With LAK on r²SCAN geometries, we obtain for an O atom (bonded to 3 In and 1 Zn; to 2 In and 1 Zn without the defect; 2.95 Å from the defect) at interstitial H (charge -1; as H on metal; nearest metals In at 1.8 Å, In at 1.9 Å, In at 3.0 Å, In at 3.4 Å and Zn at 3.7 Å) in amorphous In-Zn oxide (In:Zn = 2:1) (remark: such values missed their lab check; a learned potential made the glass; usually not the lowest form at this charge; includes a lasting rearrangement of the glass) a ¹⁷O NMR quadrupolar coupling parameter C_Q of -2.06 MHz.
With r²SCAN on r²SCAN+rVV10 geometries, we obtain for a surface Hf atom (bonded to 5 O, and to F of the adsorbate; 0.9 Å below the adsorbate-free surface's top heavy atom) beside intact adsorbed WF6 on clean monoclinic HfO$_2$(001) surface (coverage 0.95 per nm²) (remark: the surface is metastable, as it has a lower form; at best metastable, as a reacted form is lower; a bond of the surface opens) a Hf Bader charge (ground state) of 2.63 e and a net Bader charge of the core-ionized hafnium atom, core-hole charge included of 2.77 e.
Calculations on the reaction CH3CH(CH3)OH* → CH3CH(CH3)O* + H* on Rh(111) precovered with 1.9 (Cp) per nm² (1.57 nm² cell) with RPBE//rev-vdW-DF2 (remark: any barrier to entering the layer is left out) yield a transition-state energy referenced to the vapor-phase reactant of 1.17 eV.
Calculations on Ce-substituted Pbca ZrO$_2$ (antipolar orthorhombic), Ce/(all cations) = 6.25% (clamped to the polar phase's (001) plane at +2% biaxial strain, in its own lowest orientation, one quasi-random Zr30Ce2O64 cell) with r²SCAN+rVV10 yield an average effective coordination number of Ce of 6.8, an average bond length of Ce of 2.279 angstrom, an average effective coordination number of Zr of 6.8, an average bond length of Zr of 2.166 angstrom, an average effective coordination number of O of 3.4 and an average bond length of O of 2.168 angstrom.
Calculations on Sr,Nb-codoped polar orthorhombic HfO$_2$ (Pca2₁) with 3.12% Sr and 6.25% Nb on the cation sites (stress-free, one quasi-random Hf29Nb2SrO64 cell) with r²SCAN+rVV10 yield a density of 10.089 g/cm3 and an effective frequency of the polar phonons of 303 cm^-1.
With HSE06 on r²SCAN geometries, we obtain for an O atom (bonded to 1 In and 3 Zn; 3.73 Å from the defect) at an O vacancy with one H 3.4 Å away (charge -1; as H on metal; the missing O was bonded to 4 Zn; the metals nearest to the vacant site are In at 1.8 Å, Zn at 1.9 Å, Zn at 1.9 Å, Zn at 2.7 Å and Zn at 3.1 Å) in amorphous InZnO_x (In/Zn = 1/3) (remark: such values missed their lab check; a learned potential made the glass; it may ionize in a larger cell; metals trap two of the electrons, and in HSE06 such forms are almost never as stable as charge +1) a ¹⁷O NMR quadrupolar coupling parameter C_Q of 2.62 MHz.
Calculations on C$_{\mathrm{O}}$–Y$_{\mathrm{Zr}}$ in monoclinic ZrO$_2$ (charge +2, spin 1/2, on the O site with 3 Zr at a mean 2.09 Å, about C1 symmetry, nucleus: C with 2 O at 1.37 to 1.40 Å, 2 Zr at 2.31 to 2.54 Å and 1 Y at 2.67 Å, part of the defect and with the most spin) with DD-PBE0 on HSE06 geometries yield an isotropic ¹³C hyperfine coupling constant of 73.8 MHz, a dipolar part of the ¹³C hyperfine interaction, (A∥ − A$_{iso}$)/2 of 54.9 MHz and a site spin magnetisation (Voronoi-cell integration) of 0.506 electrons.
With hybrid DFT (HSE06), we obtain for a nitrogen dangling bond with three Ga neighbours plus an added H atom, near the interface of a Si$_3$N$_4$ on GaN(1-100) stack (1.1 Å into the GaN from interface 2) (remark: one site in one model; a lower structure may be missing; not checked against measurements) a hydrogen binding energy relative to the interstitial 5.3 Å inside GaN, with the Fermi level at the valence band maximum of GaN (positive if bound) of 1.77 eV, an E$_{bind}$(H) w.r.t. H_i 5.3 Å into GaN, positive if bound, E$_F$ = E$_{midgap}$ of GaN of 3.33 eV and an E$_{bind}$(H) w.r.t. H_i 5.3 Å into GaN, positive if bound, E$_F$ at CBM(GaN) of 2.50 eV.
Calculations on wurtzite AlN co-doped with Be (8.33% of cation sites) and Ge (8.33% of cation sites) (stress-free, one quasi-random Al40Be4Ge4N48 cell, uniform polarization reversal through the layered hexagonal structure) with DFT (r2SCAN) (remark: the same calculation in r2SCAN+rVV10 missed its lab check; real films switch at far lower fields) yield a homogeneous-switching coercive field from the path's steepest slope, forward of 30.9 MV/cm and a backward intrinsic coercive field (maximum-slope estimate from the switching path) of 31.7 MV/cm.
Calculations on 3C-SiC (F-43m) at a substitutional S doping level of 7.6×10²⁰/cm³ (1.56% of Si sites) (periodic array of neutral dopants, at the undoped r2SCAN lattice, a competing form, site symmetry 3m) with DFT (r2SCAN) (remark: not checked against measurements) yield an energy above the most stable configuration (-43m site symmetry) of 0.00 eV, an average distance from S to its nearest neighbors of 1.983 angstrom, a smallest interatomic separation between S and its nearest neighbors (NN) of 1.807 angstrom, a longest S nearest-neighbor bond length of 2.511 angstrom and a shift of S away from its nominal lattice site of 0.52 angstrom.
With HSE06 on r²SCAN geometries, we obtain for an O atom (neighbours Ga at 1.82 Å (which has 4 O), Zn at 1.89 Å (3 O), Ga at 1.89 Å (4 O); 2.89 Å from the defect) at an O vacancy (charge +2; the missing O was bonded to 2 Ga and 2 Zn; nearest metals Ga at 1.9 Å, Zn at 2.2 Å, Zn at 2.3 Å, Ga at 3.3 Å and Zn at 3.6 Å) in amorphous GaZnO_x (Ga/Zn = 1/1) (remark: such values missed their lab check; a learned potential made the glass; includes a lasting rearrangement of the glass) a ¹⁷O NMR quadrupolar coupling parameter C_Q of 6.20 MHz and an electric field gradient asymmetry parameter of 0.75.
Calculations on a C atom (bonded to 2 C and Si, and to Mo of the surface) of intact adsorbed SiPh(OMe)3 on clean (110) surface of molybdenum (coverage 0.65 per nm²) with PBEsol ΔSCF on r²SCAN+rVV10 geometries (remark: not checked against measurements) yield a core-level C 1s binding-energy shift (relative to C bonded to 2 C and Si in gaseous SiPh(OMe)3, after adding the adsorbate-free surface's work function) of -0.88 eV.